CaCoGe2O6 (C2/c), at 600 K
functional: r2SCAN+U
a-axis lattice thermal conductivity of a single 100 nm grain: 2.3 W/m-K
lattice contribution to the thermal conductivity along b within one grain of size 100 nm: 2.0 W/m-K
intragrain lattice thermal conductivity along c for a grain size of 100 nm: 3.1 W/m-K

ScIn(BO3)2 (R-3), at 300 K
functional: r2SCAN meta-GGA
a-axis lattice thermal conductivity of a single 100 nm grain: 9.0 W/m-K
lattice contribution to the thermal conductivity along b within one grain of size 100 nm: 9.0 W/m-K
intragrain lattice thermal conductivity along c for a grain size of 100 nm: 6.3 W/m-K

B2 Na2 O7 Y2 (P21/c), temp. 300 K
functional: r2SCAN meta-GGA
a-axis lattice thermal conductivity of a single 100 nm grain: 1.2 W/m-K
lattice contribution to the thermal conductivity along b within one grain of size 100 nm: 1.4 W/m-K
intragrain lattice thermal conductivity along c for a grain size of 100 nm: 1.4 W/m-K

O8 V3 Zn2 (C2/m), temp. 300 K
functional: r2SCAN+U
a-axis lattice thermal conductivity of a single 100 nm grain: 2.6 W/m-K
lattice contribution to the thermal conductivity along b within one grain of size 100 nm: 3.4 W/m-K
intragrain lattice thermal conductivity along c for a grain size of 100 nm: 4.2 W/m-K

Cu2HgIn2S5 (Cm), at 300 K
functional: r2SCAN meta-GGA
a-axis lattice thermal conductivity of a single 100 nm grain: 0.70 W/m-K
lattice contribution to the thermal conductivity along b within one grain of size 100 nm: 1.8 W/m-K
intragrain lattice thermal conductivity along c for a grain size of 100 nm: 0.80 W/m-K

F6 Ge1 Rb2 (P-3m1), temp. 300 K
functional: r2SCAN meta-GGA
a-axis lattice thermal conductivity of a single 100 nm grain: 1.2 W/m-K
lattice contribution to the thermal conductivity along b within one grain of size 100 nm: 1.2 W/m-K
intragrain lattice thermal conductivity along c for a grain size of 100 nm: 0.97 W/m-K

Mg3MoO6 (R3), at 300 K
functional: r2SCAN meta-GGA
a-axis lattice thermal conductivity of a single 100 nm grain: 4.6 W/m-K
lattice contribution to the thermal conductivity along b within one grain of size 100 nm: 4.6 W/m-K
intragrain lattice thermal conductivity along c for a grain size of 100 nm: 4.1 W/m-K

epsilon-Tm2S3, temp. 600 K
functional: r2SCAN meta-GGA
a-axis lattice thermal conductivity of a single 100 nm grain: 1.8 W/m-K
lattice contribution to the thermal conductivity along b within one grain of size 100 nm: 1.8 W/m-K
intragrain lattice thermal conductivity along c for a grain size of 100 nm: 2.1 W/m-K

Ge1 Te6 Ti1 (C2/m), temp. 600 K
functional: r2SCAN+rVV10
a-axis lattice thermal conductivity of a single 100 nm grain: 0.20 W/m-K
lattice contribution to the thermal conductivity along b within one grain of size 100 nm: 1.6 W/m-K
intragrain lattice thermal conductivity along c for a grain size of 100 nm: 0.33 W/m-K

Cs2 Li1 Mn1 O4 (Cmc21), temp. 300 K
functional: r2SCAN+U
a-axis lattice thermal conductivity of a single 100 nm grain: 1.2 W/m-K
lattice contribution to the thermal conductivity along b within one grain of size 100 nm: 0.59 W/m-K
intragrain lattice thermal conductivity along c for a grain size of 100 nm: 0.89 W/m-K

As2 Ba2 Fe1 O6 (C2/m), temp. 300 K
functional: r2SCAN+U
a-axis lattice thermal conductivity of a single 100 nm grain: 1.9 W/m-K
lattice contribution to the thermal conductivity along b within one grain of size 100 nm: 1.6 W/m-K
intragrain lattice thermal conductivity along c for a grain size of 100 nm: 0.77 W/m-K

TiPN3 (Amm2), at 300 K
functional: r2SCAN meta-GGA
a-axis lattice thermal conductivity of a single 100 nm grain: 23 W/m-K
lattice contribution to the thermal conductivity along b within one grain of size 100 nm: 15 W/m-K
intragrain lattice thermal conductivity along c for a grain size of 100 nm: 7.0 W/m-K

Al2 Cr1 Ga1 S6 (C2/c), temp. 600 K
functional: r2SCAN meta-GGA
a-axis lattice thermal conductivity of a single 100 nm grain: 1.5 W/m-K
lattice contribution to the thermal conductivity along b within one grain of size 100 nm: 1.6 W/m-K
intragrain lattice thermal conductivity along c for a grain size of 100 nm: 2.1 W/m-K

Ni5O8 (R-3m), at 600 K
functional: r2SCAN+U
a-axis lattice thermal conductivity of a single 100 nm grain: 12 W/m-K
lattice contribution to the thermal conductivity along b within one grain of size 100 nm: 12 W/m-K
intragrain lattice thermal conductivity along c for a grain size of 100 nm: 3.2 W/m-K

Ca2 Li1 N3 Si1 (P21/c), temp. 600 K
functional: r2SCAN meta-GGA
a-axis lattice thermal conductivity of a single 100 nm grain: 1.6 W/m-K
lattice contribution to the thermal conductivity along b within one grain of size 100 nm: 1.9 W/m-K
intragrain lattice thermal conductivity along c for a grain size of 100 nm: 2.3 W/m-K

C1 F2 Sc2 (R-3m), temp. 600 K
functional: r2SCAN+rVV10
a-axis lattice thermal conductivity of a single 100 nm grain: 11 W/m-K
lattice contribution to the thermal conductivity along b within one grain of size 100 nm: 11 W/m-K
intragrain lattice thermal conductivity along c for a grain size of 100 nm: 1.4 W/m-K

Ba2 O7 V2 (P-1), temp. 300 K
functional: r2SCAN meta-GGA
a-axis lattice thermal conductivity of a single 100 nm grain: 0.95 W/m-K
lattice contribution to the thermal conductivity along b within one grain of size 100 nm: 0.93 W/m-K
intragrain lattice thermal conductivity along c for a grain size of 100 nm: 1.1 W/m-K

Au1 F1 Ni1 (Pmn21), temp. 300 K
functional: r2SCAN meta-GGA
remark: metallic, and in good metals electrons carry most of the heat; the lattice part leaves out scattering by electrons, so may be too high
a-axis lattice thermal conductivity of a single 100 nm grain: 2.6 W/m-K
lattice contribution to the thermal conductivity along b within one grain of size 100 nm: 1.2 W/m-K
intragrain lattice thermal conductivity along c for a grain size of 100 nm: 1.3 W/m-K

B2 Li3 O6 Sc1 (P21/c), temp. 300 K
functional: r2SCAN meta-GGA
a-axis lattice thermal conductivity of a single 100 nm grain: 4.6 W/m-K
lattice contribution to the thermal conductivity along b within one grain of size 100 nm: 3.7 W/m-K
intragrain lattice thermal conductivity along c for a grain size of 100 nm: 3.9 W/m-K

Ba1 Ca1 O9 P2 V1 (P21/c), temp. 600 K
functional: r2SCAN+U
a-axis lattice thermal conductivity of a single 100 nm grain: 0.96 W/m-K
lattice contribution to the thermal conductivity along b within one grain of size 100 nm: 0.98 W/m-K
intragrain lattice thermal conductivity along c for a grain size of 100 nm: 1.0 W/m-K

Fe1 Ga1 S7 Tb3 (P63), temp. 300 K
functional: r2SCAN meta-GGA
a-axis lattice thermal conductivity of a single 100 nm grain: 0.60 W/m-K
lattice contribution to the thermal conductivity along b within one grain of size 100 nm: 0.60 W/m-K
intragrain lattice thermal conductivity along c for a grain size of 100 nm: 0.91 W/m-K

Ba1 P2 Se8 Sn1 (P-3), temp. 300 K
functional: r2SCAN+rVV10
a-axis lattice thermal conductivity of a single 100 nm grain: 0.49 W/m-K
lattice contribution to the thermal conductivity along b within one grain of size 100 nm: 0.49 W/m-K
intragrain lattice thermal conductivity along c for a grain size of 100 nm: 0.39 W/m-K

hexagonal LaPO4, temp. 300 K
functional: r2SCAN meta-GGA
a-axis lattice thermal conductivity of a single 100 nm grain: 2.5 W/m-K
lattice contribution to the thermal conductivity along b within one grain of size 100 nm: 2.5 W/m-K
intragrain lattice thermal conductivity along c for a grain size of 100 nm: 4.2 W/m-K

Br3 Rb1 V1 (P63cm), temp. 300 K
functional: r2SCAN+U+rVV10
a-axis lattice thermal conductivity of a single 100 nm grain: 0.26 W/m-K
lattice contribution to the thermal conductivity along b within one grain of size 100 nm: 0.26 W/m-K
intragrain lattice thermal conductivity along c for a grain size of 100 nm: 1.3 W/m-K